Computed values

Formula  Space group  System  Theory  Remark  Surface energy per unit area [J/m²]
GaS (gallium monosulfide)  #58  (001) surface plane, 10.9 Å thick film  hybrid DFT (HSE06)  doubtful: it includes the strain energy of another functional's geometry  0.59
W2Mo9 intermetallic  #12  (100) surface plane, 9.6 Å thick film  DFT (r2SCAN)  -  3.32
TiPd intermetallic  #123  (110) surface plane, 21.7 Å thick film  DFT (r2SCAN)  -  2.00
rubidium magnesium manganese chloride RbMgMnCl6  #5  (100) surface plane, 9.8 Å thick film  DFT (r2SCAN)  -  0.17